Calculated properties

compound  system  theory  remark  Mo–C distance in the transition state, breaking bond [Å]  C-O separation at the saddle point for the nascent bond [Å]  magnitude of the imaginary frequency at the transition state in the rigid-slab approximation [cm⁻¹]  Bader charge on the adsorbate in the transition state (net) [e]  ZPE correction to the forward barrier [eV]
reaction MoH2Cp2* + O* → MoH2(Cp)* + cyclo[CH(O)CHCHCHCH]* on Mo(110) precovered with 11.4 O per nm²  1.75 nm² cell  rev-vdW-DF2  the layer has a lower arrangement that the search missed; the barrier may be far too high, as the path may not begin at the reactant's lowest pose; the barrier may be too low, as DFT didn't follow the whole path; DFT didn't follow the whole path  3.02  1.47  147  -0.71  0.00